Simulation summary

Within RPBE ΔSCF on r2SCAN+rVV10 geometries, an N atom (bonded to N and C, and to 2 Co of the surface) of intact adsorbed benzotriazole on bare (0001)-oriented cobalt surface (θ = 1.19 nm⁻²) (remark: its lab check passed, but had no case like this) is found to have a BE(N 1s) relative to the Fermi edge with single-line experimental calibration of 399.50 eV.

Within r2SCAN-D4//ωB97X-D3(BJ), gaseous Mg(EtCp)(NH2) (name: amido(ethylcyclopentadienyl)magnesium) (remark: not checked against measurements; the ion is at best metastable) is found to have an adiabatic electron affinity EA_ad of 0.08 eV and a VDE of the anion of 0.65 eV.

Within HSE06 ΔSCF on r2SCAN geometries, C-site Be (Be_C) in 4H-silicon carbide in P6_3mc (4H polytype, charge -2, on the C site with 4 Si at 1.89 Å, atom: C with 4 Si at 1.84 to 1.91 Å, 3.1 Å from the defect) (remark: such values missed their lab check; metastable, as the same atoms form a lower defect) is found to have a ΔEB(C 1s) relative to the same site in the perfect lattice of -0.99 eV and a C 1s core-level binding energy shift relative to the average over C sites in the perfect crystal of -0.97 eV.

Within PBE0-D3(BJ)/SMD//B3LYP-D4, the aqueous oxidation of the Si-H bond of SiH2(GeH3)-H (a cluster model of SiGe) by H2O2 with F⁻ (3 further explicit waters, etchant at 1 mol/L, its parts already together, multistep oxidation) (remark: this method missed its lab check; the change with temperature is unreliable) is found to have a log10 of the Eyring rate constant per bond (s⁻¹) at 80 °C and 1 M preassociated etchant of -4.8.

interstitial H in amorphous In-Sn-Zn oxide (In:Sn:Zn = 4:1:1) (150-atom sample no. 2) was studied in r²SCAN (remark: a learned potential made the glass; not checked against measurements; the RPA puts such levels lower in energy), where its E_CBM − ε(+1/-1) for the lowest-energy site at each q (hydride only at q = -1) equals -1.39 eV.

CH4-adsorbed slab of hydroxylated tetragonal SrTiO3(001), SrO-ended, with 3.3/nm² OH bridging pairs of Sr and 3.3/nm² lattice OH (0.83 intact molecules per nm²) was studied in RPBE-D3//r2SCAN+rVV10 (remark: not checked against measurements; the real surface's reconstruction is left out; the surface is metastable, as it has a lower form), where its ΔE_ads (negative means binding) equals -0.26 eV.

Within LAK on r2SCAN geometries, an O atom (bonded to 4 In at 2.07 to 2.36 Å) (the lower in coupling of 2 such) in a-InZnO (In:Zn = 5:1) (defect-free, melt-quenched sample 3) (remark: such values missed their lab check; a learned potential made the glass) is found to have a ¹⁷O quadrupolar coupling constant C_Q of 1.99 MHz.

Within harmonic transition-state theory on optB88-vdW//rev-vdW-DF2, N2H4* decomposition to NH2NH* + H* over Rh(211) in the presence of coadsorbed ethylcyclopentadienyl (EtCp) at 1.7 nm⁻² (A = 1.78 nm²) (remark: the same calculation in rev-vdW-DF2 missed its lab check on clean surfaces' barriers; any barrier to entering the layer is left out) is found to have a log10 γ (reaction probability per gas-phase collision with the surface, no blocking by the layer, 300 °C) of 0.0.